When the neutral Ar<sub>i</sub> defect in tetragonal Rh<sub>2</sub>CoAl<sub>4</sub> in No. 123 (28-atom cell, from the pure elements) is calculated with AM05 (remark: doubtful: it includes the strain energy of another functional's geometry), the defect formation enthalpy ΔH<sub>f</sub> is 4.99 eV.
When the neutral v<sub>Si</sub> defect in trigonal CoAl<sub>6</sub>Si<sub>2</sub> in No. 157 (27-atom cell, from the pure elements) is calculated with vdW-DF2 (remark: doubtful: it includes the strain energy of another functional's geometry), the defect formation enthalpy ΔH<sub>f</sub> is 0.34 eV.
We ran MACE-MPA-0 (machine-learned potential) on a neutral Mn-on-B antisite (next to 2 B, 2 Co, 4 Fe and 2 Mn) in MnFe6CoB4 in Cmm2 (36-atom cell, from the pure elements) and found that its defect formation enthalpy ΔH<sub>f</sub> is 2.48 eV.
We ran rev-vdW-DF2 on the neutral v<sub>Ba</sub> defect in tetragonal BaSn<sub>2</sub>Ge<sub>2</sub> in No. 139 (25-atom cell, from the pure elements) (remark: doubtful: it includes the strain energy of another functional's geometry) and found that its defect formation enthalpy ΔH<sub>f</sub> is 2.66 eV.
We ran r²SCAN on the neutral v<sub>Al</sub> defect (next to 4 Pt) in tetragonal Pt<sub>2</sub>CuAl<sub>3</sub> in No. 115 (24-atom cell, from the pure elements) and found that its defect formation enthalpy ΔH<sub>f</sub> is 2.47 eV.
We ran BLYP on the neutral v<sub>Au</sub> defect in tetragonal Mg<sub>4</sub>Sc<sub>5</sub>Au in No. 123 (40-atom cell, from the pure elements) (remark: doubtful: it includes the strain energy of another functional's geometry) and found that its defect formation enthalpy ΔH<sub>f</sub> is 2.42 eV.
When a neutral La-on-Ga antisite (4-fold site) in La2Ir4CuGa3 in P-4m2 (30-atom cell, from the pure elements) is calculated with HSE (remark: doubtful: it includes the strain energy of another functional's geometry), the defect formation enthalpy ΔH<sub>f</sub> is 0.58 eV.
When the neutral N<sub>i</sub> defect in tetragonal TiNb<sub>3</sub>C<sub>2</sub>N<sub>2</sub> in No. 139 (32-atom cell, from the pure elements) is calculated with OFR2 (remark: doubtful: it includes the strain energy of another functional's geometry), the defect formation enthalpy ΔH<sub>f</sub> is 2.96 eV.
We ran r²SCAN on the neutral Ge<sub>Ru</sub> defect in tetragonal Ru<sub>4</sub>Zn<sub>2</sub>GaGe in No. 123 (32-atom cell, from the pure elements) and found that its defect formation enthalpy ΔH<sub>f</sub> is 0.72 eV.
When the neutral Se<sub>Sc</sub> defect (site 1 of 2) in monoclinic Sc<sub>6</sub>Sb<sub>3</sub>AsSe<sub>2</sub> in No. 12 (36-atom cell, from the pure elements) is calculated with GGA-PBEsol, the defect formation enthalpy ΔH<sub>f</sub> is 3.29 eV.
When the neutral v<sub>Ba</sub> defect in AlB2-type BaGa<sub>2</sub> in No. 191 (24-atom cell, Ba-rich) is calculated with HSE (remark: doubtful: it includes the strain energy of another functional's geometry), the defect formation enthalpy ΔH<sub>f</sub> is 3.21 eV.
When the neutral Sb<sub>Al</sub> defect (next to 4 As) in orthorhombic Al<sub>6</sub>As<sub>5</sub>Sb in No. 21 (24-atom cell, from the pure elements) is calculated with LAK (remark: doubtful: it includes the strain energy of another functional's geometry), the defect formation enthalpy ΔH<sub>f</sub> is 3.18 eV.
We ran GGA-PBEsol on the neutral N<sub>Si</sub> defect in tetragonal CaRhSiN in No. 129 (32-atom cell, from the pure elements) and found that its defect formation enthalpy ΔH<sub>f</sub> is 3.22 eV.
When the neutral Sn<sub>Ag</sub> defect in tetragonal Au<sub>2</sub>AgIn<sub>2</sub>Sn in No. 115 (24-atom cell, from the pure elements) is calculated with HSE (remark: doubtful: it includes the strain energy of another functional's geometry), the defect formation enthalpy ΔH<sub>f</sub> is -0.57 eV.
When the neutral v<sub>Se</sub> defect (3-fold site) in triclinic Ba<sub>2</sub>Ag<sub>2</sub>Se<sub>3</sub> in No. 2 (28-atom cell, from the pure elements) is calculated with GGA-PBEsol, the defect formation enthalpy ΔH<sub>f</sub> is 2.95 eV.
We ran GGA-PBEsol on a neutral Au-on-Zn antisite (site 4 of 7) in Au3Zn13 in Amm2 (32-atom cell, Au-rich) and found that its defect formation enthalpy ΔH<sub>f</sub> is -0.59 eV.